First-principles data

- O vacancy with added H and OH near the interface of SiO2 on Si(001) (model 3), a-SiO2 side of interface 1, d = 5.6 Å: HISS (remark: one site in one model; shallow levels aren't counted; a lower structure may be missing) defect charge stable across the Si bandgap 0.00 e
- hydroxyl-covered (0001) face of alpha-Al2O3 with 15.3 bridged OH groups/nm², band of the rock of CH3 bonded to Si (mixed with the bend of OH bonded to two Al; the 2nd highest in wavenumber of 3 such; 2 modes per cell) at the reacting site after the step O-H* + O-SiMe2(NMe2)* → (O)2SiMe2* + HNMe2 (earlier: SiMe2(NMe2)2 binds at O-H and loses NMe2 as HNMe2), supercell cross-section 1.4 nm²: PBEsol (remark: such values missed their lab check in r2SCAN+rVV10; the product may have lower forms) ω_harm (intensity-weighted mean) 767 cm^-1
- cubic Ir in Fm-3m, molybdenum impurity atom on the (111) facet, substitutional Mo in the topmost Ir layer midway between close-packed steps (type B, triangular microfacet), Mo–Mo spacing 8.1 Å in the step direction, unreconstructed vicinal (332) with 12.5 Å terraces: PBEsol Mo site moment, m(Mo) 0.0 μ_B
- regular Si-Si bond with 2 added H in the interfacial region of Si4O5N2 on Si(001), a-Si4O5N2 side of interface 2, d = 0.1 Å: r2SCAN (remark: one site in one model; a lower state of another sort isn't counted; not checked against measurements) binding energy (positive if bound) relative to 2 separate atoms of interstitial H 5.5 Å into the Si (Fermi level at the VBM of Si) 1.29 eV, binding energy (positive if bound) relative to 2 separate atoms of interstitial H 5.5 Å into the Si (Fermi level at mid-gap of Si) 2.05 eV, binding energy (positive if bound) relative to 2 separate atoms of interstitial H 5.5 Å into the Si (Fermi level at the CBM of Si) 2.19 eV
- subsurface interstitial F under the Ni/Si-terminated NiSi(010) surface, axes b < a < c, the most weakly bound atom of an adsorbed layer of 5.2 F atoms/nm² (3 per cell), with the others left on the surface, most stable site 2.15 to 4.3 Å deep: BEEF-vdW on rescaled rev-vdW-DF2 geometries (remark: the same calculation in rev-vdW-DF2 missed its lab check on pure metals) relative energy vs. surface F 4.23 eV
- Si–Si bond breaking by F⁻ attack on SiH(SiH3)2-SiH3 in water (cluster model for Si), no additional explicit H2O molecules, 1 mol/L etchant, associative route: ωB97M-V/SMD//B3LYP-D4 (remark: this method missed its lab check; the change with temperature is unreliable; rough, as its top isn't a saddle; with so few waters the barrier may be far off) effective activation Gibbs energy at 80 °C (maximum rise above the lowest preceding minimum, reactants included) 62.9 kJ mol⁻¹, log10 of the pseudo-first-order Eyring rate constant per bond in s⁻¹ at 80 °C and 1 mol/L etchant 3.6
- TiN(111), with a full layer of NH in the places of the next N, S atom (in CH3O3S, which has no bond to the surface; bonded to 3 O and C) of reacted MeSO3H (split into CH3O3S (with no bond to the surface) and H (on N)), coverage 1.08 per nm²: PBEsol ΔSCF on r2SCAN+rVV10 geometries (remark: not checked against measurements; an idealized termination; other products may be lower; the hole is probably overscreened in this small cell) core-level S 2p3/2 binding-energy shift (relative to S bonded to 3 O and C in gaseous MeSO3H, after adding the adsorbate-free surface's work function) -4.38 eV
- rutile GeO2, vacancy on the germanium sublattice, overall spin moment 1 μB when the defect charge is -3, 0 μB when it is -4: r2SCAN mass-weighted atomic displacement between the relaxed -3 and -4 charge states 0.63 amu^½ Å, max. atomic displacement, -3/-4 0.03 Å
- wurtzite GaN in P63mc, substitutional cadmium on the gallium site neighboring substitutional calcium on the gallium site, overall spin moment 0 μB when the defect charge is 0, 1 μB when it is -1: r2SCAN (remark: the spin is unsure; may be a broken-symmetry spin state; depends on the cell's size; such energies were too low in their lab check) vertical emission energy for radiative capture of an electron by the defect in charge state 0 2.05 eV, Franck-Condon photoionization energy for hole release from charge 0 0.32 eV
- zinc blende GaP, substitutional nitrogen on the phosphorus site neighboring substitutional cadmium on the gallium site, charge -1, C3v symmetry, local vibrational mode: the 2nd highest of 2: PBEsol at r2SCAN's lattice harmonic frequency calculated in the 64-atom host supercell with one k-point 436 cm^-1
- vapor-phase conversion of TaHCl4 and AlH3 into TaH2Cl3 and AlH2Cl by exchange of ligands: CCSD(T)//ωB97X-D3(BJ) (remark: not checked against measurements) ΔH_rxn at 298 K -18.6 kJ mol⁻¹
- SiH3N(CH3)2 adsorbate on a tetragonal MoSi2(112) slab with Si termination and a pre-existing Mo adlayer of 19.4 atoms nm⁻², cell cross-section 1.24 nm^2: rev-vdW-DF2 (remark: this method missed its lab check on clean surfaces; the surface itself rearranges; the layer rearranges into a lower form than its reference; an adsorbed state may be short-lived; it may split as it lands; it binds differently on the clean surface) shift in adsorption energy vs. the clean surface (positive if weaker) -2.47 eV